{"compound": "2H-SiC", "space_group": "P63mc", "system": "+0.5% uniaxial strain along [11-20]", "measured": "unstrained SiC (3C, F-43m): smallest direct gap 6.0 eV (298 K)", "method": "hybrid DFT (HSE06)", "computed minimum direct energy gap [eV]": 5.056}
{"compound": "KNa2TlBr3Cl", "space_group": "Pm", "method": "HSE03", "polycrystalline longitudinal elastic wave velocity vl [km s⁻¹]": 2.816, "vt (polycrystal) [km s⁻¹]": 1.544, "Debye temperature derived from elastic moduli [K]": 163.1}
{"compound": "AgCd2GaTe4", "space_group": "I-42m", "system": "+0.5% biaxial strain in the (001) plane", "method": "DFT (r2SCAN)", "remark": "without LO-TO splitting", "highest phonon wavenumber at q = 0 (without LO–TO splitting) [1/cm]": 194}
{"compound": "NbO", "space_group": "Pm-3m", "system": "+0.5% uniaxial strain along [111]", "method": "hybrid DFT (HSE06)", "electronic density of states near the Fermi level (within about 0.2 eV) [states/eV per atom]": 0.232, "elastic strain energy [meV/atom]": 0.330, "σ_uniaxial (tensile > 0) [GPa]": 1.777}
{"compound": "w-boron nitride", "space_group": "P63mc, #186", "system": "ε_[11-20] = -1.2%, uniaxial", "measured": "unstrained BN (wurtzite, P63mc): a = 2.55 Å (300 K), density 3.49 g/cm³ (calculated from X-ray data)", "method": "DFT (r2SCAN)", "unit cell dimension a [angstrom]": 2.542, "unit-cell edge length c [angstrom]": 4.214, "mass per unit volume [g/cm3]": 3.519, "average nearest-neighbor distance ⟨dNN⟩ [angstrom]": 1.552, "minimum first-shell coordination distance d_min of B [angstrom]": 1.552, "maximum distance from B to its first-shell neighbors [angstrom]": 1.578}
{"compound": "PtTeO4", "space_group": "I-4, #82", "method": "PBEsol on HSE06 bands + SOC", "electron mobility averaged over all directions at 300 K [cm²/Vs]": 62.27, "ab-plane electron mobility μe at T = 300 K [cm²/Vs]": 74.36, "μe along c at 300 K [cm²/Vs]": 38.11}
{"compound": "RbCsSe", "space_group": "P4/nmm, #129", "method": "MS-B86bl", "atomic volume [Å³ per atom]": 46.8}
{"compound": "Ag2LaCaAs2", "space_group": "P-3m1, #164", "method": "r2SCAN+SOC", "atomic volume [Å³ per atom]": 23.2}
{"compound": "MgCd2STe2", "space_group": "P3m1, #156", "method": "DFT (r2SCAN)", "harmonic mean of the directional hole effective masses [m_0]": 0.318}
{"compound": "A15 IrMo3", "system": "ε_[111] = +1%, uniaxial", "method": "hybrid DFT (HSE06)", "minimum optical phonon frequency ω_min at the Γ point (imaginary modes negative) [1/cm]": 74.38}
{"compound": "GaIn2As3", "space_group": "I-4m2, #119", "method": "DFT (r2SCAN)", "formation enthalpy [eV atom⁻¹]": -0.40}
{"compound": "TlK2AsCl6", "space_group": "R3, #146", "system": "-0.8% isotropic strain within the (11-20) plane", "method": "DFT (r2SCAN)", "remark": "without LO-TO splitting", "highest phonon wavenumber at q = 0 (without LO–TO splitting) [1/cm]": 258}